According to SG4, a neutral Se vacancy in Ge7S3SeTe3 (P1) (70-atom cell) has a computed HOMO-LUMO gap of 0.000 eV.